Cu3In (Pm-3m) by DFT-r2SCAN -> atomic volume 13.8 Å³ per atom